Computed values

| Crystal | Method | Remark | Result |
|---|---|---|---|
| Ti(0001)/monolayer PdSe$_2$ junction | r2SCAN+rVV10 | the sheet didn't stay whole | unrelaxed W$_{sep}$ 5.184 J/m2; sheet-to-surface distance 2.024 Å; WF of the contact 4.640 eV; vacuum level (VL) shift due to the added sheet 0.542 eV |
| R3c BiAlO$_3$(11$\bar{2}$0) covered by Fm$\bar{3}$m Ag(111) | r2SCAN+rVV10 | - | smallest cross-interface atomic separation 2.18 Å |
| P-4m2 InGaP2(112) [zincblende (110)] on F-43m AlAs(110) | r2SCAN+rVV10 with HSE06 band edges | not checked against measurements | valence band discontinuity ΔE$_v$ (positive if higher in InGaP$_2$) 0.20 eV; conduction band discontinuity ΔE$_c$ (positive if higher in InGaP$_2$) 0.01 eV |
| LaC$_2$ deposited on AlGaN$_2$(0001) | r2SCAN with HSE06 band edges | this method failed its lab check | Schottky barrier Φ$_n$ 0.93 eV; Schottky barrier Φ$_p$ 3.25 eV |
| Ge/Al0.0625Ga0.9375As0.8125P0.1875 on Ge(110) | HSE06+SOC | - | valence band discontinuity ΔE$_v$ (positive if higher in Ge) 0.682 eV; calculated energy gap of Ge 0.716 eV; calculated energy gap of Al$_{0.0625}$Ga$_{0.9375}$As$_{0.8125}$P$_{0.1875}$ 1.505 eV |
| Cu(001) on SnO(001) (litharge structure) | r2SCAN+rVV10 | - | separation between the metal and substrate slabs 2.18 Å |
| Pm$\bar{3}$m CuAu$_3$(110) covered by Im$\bar{3}$m Nb(110) | r2SCAN+rVV10 | - | ideal work of separation (W$_{sep}$) 3.84 J/m2; smallest cross-interface atomic separation 2.75 Å; work function of Nb minus that of CuAu$_3$ -0.35 eV |
| AlF$_3$(01$\bar{1}$2) (rhombohedral trifluoride structure)–Cd(0001) interface | r2SCAN+rVV10 | - | separation between the metal and substrate slabs 2.65 Å |